Computed values

* HI* dissociation into H* and I* on CH$_3$-covered Ru(0001) (CH$_3$ coverage 6.9 nm⁻²), surface cell area 1.02 nm²: optB88-vdW//rev-vdW-DF2 (remark: the same calculation in rev-vdW-DF2 missed its lab check on clean surfaces' barriers; the saddle has no imaginary mode on a rigid slab; the clean surface's value is doubtful; the saddle is mainly another motion than the bond's breaking; it binds differently on the clean surface) energy of the transition state less that on the clean surface, both relative to the gas 0.64 eV
* H elimination from adsorbed Ir(hfac)(CO)$_2$, Ir(hfac)(CO)$_2$* → Ir(CF$_3$C(O)CC(CF$_3$)O)(CO)$_2$* + H*, on Ir(211) at an Si precoverage of 2.2 nm⁻², 1.82 nm² cell, hfac: hexafluoroacetylacetonate: optB88-vdW//rev-vdW-DF2 (remark: the same calculation in rev-vdW-DF2 missed its lab check on clean surfaces' barriers; it binds differently on the clean surface) energy of the transition state less that on the clean surface, both relative to the gas -0.02 eV
* reaction Rh(EtCp)(cod)* → Rh(cyclo[CH2CH2CHCHCH2CHCHCH])(EtCp)* + H* on Rh(111) precovered with 7.6 O per nm², 1.57 nm² cell, cod: 1,5-cyclooctadiene: optB88-vdW//rev-vdW-DF2 (remark: the same calculation in rev-vdW-DF2 missed its lab check on clean surfaces' barriers; the layer has a lower arrangement that the search missed; the layer rearranges into a higher form than its reference, and a lower one may exist; the search may have missed a lower arrangement of the layer; it binds differently on the clean surface) energy of the transition state less that on the clean surface, both relative to the gas 0.40 eV